Simulation summary

* TaN(100) (cubic, clean, distorted), Cl atom (bonded to Zr, and to Ta of the surface; one of 4 alike) of intact adsorbed ZrCl4, surface coverage 0.65 nm⁻²: r2SCAN+rVV10 (remark: the thin slab distorts; the surface is metastable, as it has a lower form) bond length Cl-Zr 2.56 Å, bond length Cl-Ta (to the surface) 2.54 Å, height above the adsorbate-free surface's top heavy atom 1.9 Å